{"compound": "aqueous [Ru(HSO4)(H2O)5]⁺", "system": "octahedral, singlet, ligand bound by 1 sulfuryl O, protonated at sulfuryl O; ligand, in any protonation state: sulfate", "method": "ωB97M-V/SMD//B3LYP-D4 with 12 explicit outer waters", "summed IAO partial charge of the outer waters [e]": 0.60}
{"compound": "ordered Mg₀.₇₅Cd₀.₂₅Te", "space_group": "#215", "system": "Zn interstitial defect, ordered alloy", "method": "hybrid DFT (HSE06)", "remark": "a lower state may be missing; a further charge may be stable; this method missed its lab check", "most positive stable charge [e]": 2, "lower limit of the stable charge states [e]": 0.00}